AgMgPS2O2 [C2, no. 5] was studied in GGA-PBEsol, where its formation energy from the elements equals -1.31 eV per atom.

Within HSE06 hybrid DFT, the Sr-In-Bi compound Sr2InBi5 [Cmmm, no. 65] (+2.25% shear strain between [100] and [010]) is found to have a DOS within ~0.2 eV of EF of 0.424 states/eV per atom, a strain energy per atom of 1.520 meV/atom and a shear stress τ of 0.700 GPa.

the Cr-W compound Cr2W5 [C2/m, no. 12] was studied in rMS-RPBEl, where its DOS within ~0.2 eV of EF equals 0.499 states/eV per atom.

Within GGA-PBEsol, LaScO3 (lanthanum scandium oxide) [Imma, no. 74] (on the lattice of LaYO3) is found to have an isotropic shear modulus μ (Hill approximation) of 37.78 GPa, a VRH-averaged elastic modulus E of 97.91 GPa, a polycrystalline Poisson's ratio ν (Hill average) of 0.296, an isotropic aggregate VP of 5.059 km s⁻¹ and a transverse wave speed cT in a polycrystalline solid of 2.725 km s⁻¹.

CSe2 [Pa-3, no. 205] (at 1 GPa) was studied in rVV10, where its ΔH relative to R-3c equals 1.190 meV/atom.

Within GGA-PBEsol, Cr2InC (chromium indium carbide) [P63/mmc, no. 194] (on the lattice of V2InC) is found to have a net spin moment of 0.45 Bohr magnetons per atom.

Within HSE06 hybrid DFT, LiY2RuO6 (lithium yttrium ruthenium oxide) [C2/m, no. 12] (at 5 GPa) is found to have an average volume per atom of 10.9 Å^3/atom.

Ga2Al3As4Sb [Imm2, no. 44] was studied in HSE06 hybrid DFT, where its calculated energy gap equals 1.57 eV.

the Ni-Au-Ag-Sn compound NiAuAgSn2 [P3m1, no. 156] was studied in r2SCAN meta-GGA, where its average volume per atom equals 19.4 Å^3/atom.

Within MACE-MPA-0 (machine-learned potential), Pb3Hg2Se5 (lead mercury selenide) [R-3m, no. 166] is found to have a lowest optical phonon frequency at Γ (imaginary shown as negative) of -61.67 cm-1.

Within MS2, CsMnF6 (cesium manganese fluoride) [R-3m, no. 166] is found to have a calculated energy gap of 0.00 eV.

Mn4Al4Si3Ge [I4mm, no. 107] (no spin) was studied in r2SCAN meta-GGA, where its DOS within ~0.4 eV of EF equals 0.833 states/eV per atom and its ΔE vs. FM start equals 564.8 meV per Mn atom.

Cd4SnS5 [R-3m] was studied in GGA-PBEsol, where its average volume per atom equals 20.5 Å^3/atom.

Within optB88-vdW, V2CoNiSi2 (vanadium cobalt nickel silicide) [P-4m2, no. 115] (-1% biaxial strain in the (001) plane) (remark: doubtful) is found to have an electron spin polarization in an energy window around EF of 35.76 %.

Within r²SCAN+D3(BJ), MgAg2TiSe4 [I-4] is found to have a hole conductivity effective mass (directional harmonic mean) of 0.978 m_e.

Within GGA-PBEsol, Cd2Pb4Se3S3 [P1, no. 1] (remark: doubtful) is found to have an average electron effective mass of 0.20 m_e.

HgPbTe2 (mercury lead telluride) [P63mc, no. 186] was studied in WC, where its formation energy from the elements equals -0.10 eV per atom.

La2PdZnP2O2 [P-4m2, no. 115] was studied in TM, where its DOS within ~0.2 eV of EF equals 0.447 states/eV per atom.

Within evGW@r²SCAN, PbHgSSe [P3m1] is found to have a calculated energy gap of 1.04 eV.

Within SCAN+rVV10, In2BiP (indium bismuth phosphide) [P-4m2, no. 115] is found to have a formation energy from the elements of -0.10 eV per atom.

MnGeS4 [C2/m] was studied in optB86b-vdW (remark: doubtful: it includes the strain energy of another functional's geometry), where its formation energy from the elements equals -0.54 eV per atom.

perovskite ScVO3 (-0.5% uniaxial strain along [010]) was studied in HSE06 hybrid DFT, where its net spin moment equals 0.40 Bohr magnetons per atom.

Within GGA-PBEsol, Au6In2SnSb (gold indium tin antimonide) [P-6m2, no. 187] is found to have a formation energy from the elements of -0.02 eV per atom.

Within PET-OMat-S (machine-learned potential), Al2SSe2 [Cc, no. 9] (on the lattice of Ga2SSe2) is found to have an isotropic shear modulus μ (Hill approximation) of 21.06 GPa, a VRH-averaged elastic modulus E of 49.50 GPa, a polycrystalline Poisson's ratio ν (Hill average) of 0.175, an isotropic aggregate VP of 4.094 km s⁻¹, a transverse wave speed cT in a polycrystalline solid of 2.569 km s⁻¹ and a Debye characteristic temperature from elastic data of 286.5 K.